1. [Zr(OH)$_2$(H$_2$O)$_6$]²⁺ + C$_4$H$_6$O$_5$ = [Zr(C$_4$H$_4$O$_5$)(H$_2$O)$_5$]²⁺ + 3 H$_2$O (aqueous), ligand, in any protonation state: L-malate: PBE0-D3(BJ)/SMD//B3LYP-D4 with 12 explicit outer waters (remark: not checked against measurements, and ωB97M-V/SMD's mean absolute error on binding constants is 2.5 log units) logarithmic equilibrium constant log K at 25 °C 11.3
2. [Zr(C$_2$H$_3$O$_2$)(OH)(H$_2$O)$_5$]²⁺ + C$_2$H$_4$O$_2$ = [Zr(C$_2$H$_3$O$_2$)$_2$(H$_2$O)$_4$]²⁺ + 2 H$_2$O (aqueous), ligand, in any protonation state: acetate: ωB97M-V/SMD//B3LYP-D4 with no outer waters (remark: not checked against measurements, and ωB97M-V/SMD's mean absolute error on binding constants is 9.3 log units) logarithmic equilibrium constant log K at 25 °C 2.0, standard Gibbs energy of reaction (Δ$_r$G°) at 25 °C -11.4 kJ/mol
3. [TiO(H$_2$O)$_5$]²⁺ + C$_3$H$_6$O$_3$ = [Ti(C$_3$H$_5$O$_3$)(OH)(H$_2$O)$_3$]²⁺ + 2 H$_2$O (aqueous), ligand, in any protonation state: L-lactate: r2SCAN-D4/SMD//B3LYP-D4 with 12 explicit outer waters (remark: not checked against measurements, and ωB97M-V/SMD's mean absolute error on binding constants is 2.5 log units) logarithmic equilibrium constant log K at 25 °C 6.5
4. [TiO(H$_2$O)$_5$]²⁺ + C$_2$H$_5$NO$_2$ = [Ti(C$_2$H$_4$NO$_2$)(OH)(H$_2$O)$_3$]²⁺ + 2 H$_2$O (aqueous), ligand, in any protonation state: acetohydroxamate: PBE0-D3(BJ)/SMD//B3LYP-D4 with 12 explicit outer waters (remark: not checked against measurements, and ωB97M-V/SMD's mean absolute error on binding constants is 2.5 log units) logarithmic equilibrium constant log K at 25 °C 6.6